| compound | space group | system | functional | remark | result |
|---|---|---|---|---|---|
| Ba2O4PbSr | No. 65 | - | DFT-r2SCAN | - | bulk modulus 84 GPa |
| Ca2PtSi | No. 160 | V_Si^0 defect, 28-site supercell, all Δμ = 0 relative to the elemental phases | DFT-r2SCAN | - | defect formation energy 2.0 eV |
| NbTa2Ti5 | No. 42 | Ta_Nb^0 defect, 32-site supercell, all Δμ = 0 relative to the elemental phases | MS-PBEl | doubtful: it includes the strain energy of another functional's geometry | defect formation energy 0.0 eV |
| TiMoSe4 | Cm | neutral Mo-on-Ti antisite, 36-atom cell, from the pure elements | PET-MAD-S 1.6 (machine-learned potential) | doubtful: it includes the strain energy of another functional's geometry | defect formation energy 0.8 eV |
| Al4CoRu3 | No. 139 | (100)-oriented surface, 10.4 Å thick layer | DFT-PBEsol | - | work function 4.8 eV |
| Ba3O9Ti4 | No. 166 | - | sX-LDA | - | largest spin moment on one atom 0.927 μB |
| Sc3GaO | Pm-3m | S substituting for O, 1 in 7 | SevenNet-0 (machine-learned potential) | - | substitution energy 3.8 eV |
| Si2Ta2Zr | No. 127 | (101)-oriented surface, 9.3 Å thick layer | DFT-HSE06 | - | density of states within about 0.2 eV of the Fermi level 0.415 states/eV per atom |